Calculated properties

According to MACE-MPA-0+D3(BJ) (machine-learned potential), NaLi3Cl3Br in #221 has a ΔE_mix vs. Pm-3m Li4Cl3Br and Pm-3m Na4Cl3Br of 15.72 meV/atom, a polycrystalline Poisson's ratio ν (Hill average) of 0.240, a longitudinal wave velocity of the polycrystalline aggregate of 5.128 km/s, a polycrystalline shear wave velocity of 2.999 km/s and a θ_D from the mean sound velocity of 374.1 K.